When triclinic C$_{22}$H$_{26}$Cd$_{2}$N$_{8}$O$_{18}$ in P$\bar{1}$, no. 2 is calculated with r2SCAN+rVV10 shifted to the HSE06 gap, the onset of direct absorption at 1 per μm is 3.71 eV, the computed onset above band gap is 0.09 eV, the onset of direct absorption at 10 per μm is 4.26 eV, the direct absorption at 589 nm is 0.00 per μm and the efficiency of an ideal solar cell 0.5 μm thick by direct absorption is 0.4 %.

We ran r2SCAN shifted to the HSE06 gap on rhombohedral Gd$_{6}$PuO$_{12}$ in R$\bar{3}$, no. 148 and found that its onset of direct absorption at 1 per μm is 3.28 eV, its computed onset above band gap is 0.53 eV, its onset of direct absorption at 10 per μm is 4.17 eV, its direct absorption at 589 nm is 0.00 per μm and its efficiency of an ideal solar cell 0.5 μm thick by direct absorption is 2.4 %.

When CmSCl in P21/c is calculated with r2SCAN+rVV10 shifted to the HSE06 gap, the onset of direct absorption at 1 per μm is 3.86 eV, the computed onset above band gap is 0.17 eV, the onset of direct absorption at 10 per μm is 3.96 eV, the direct absorption at 589 nm is 0.00 per μm and the efficiency of an ideal solar cell 0.5 μm thick by direct absorption is 0.2 %.

When orthorhombic B$_{2}$O$_{3}$ in P2$_{1}$2$_{1}$2$_{1}$, no. 19 is calculated with r2SCAN shifted to the HSE06 gap, the onset of direct absorption at 1 per μm is 10.26 eV, the computed onset above band gap is 0.16 eV, the onset of direct absorption at 10 per μm is 10.80 eV, the direct absorption at 589 nm is 0.00 per μm and the efficiency of an ideal solar cell 0.5 μm thick by direct absorption is 0.0 %.